{"formula": "Lu3Y13O24", "sg": "P1", "xc": "r²SCAN", "strongest Raman line [cm-1]": 375, "strongest Raman line percent of area": 22, "strongest Raman line efficiency [×10⁻⁹ per cm per sr]": 44, "total Raman efficiency [×10⁻⁹ per cm per sr]": 200, "mean electronic permittivity": 3.78}
{"formula": "SrPd2P2", "sg": "I4/mmm", "xc": "r²SCAN", "resistivity at 300 K [μΩ cm]": 24.0}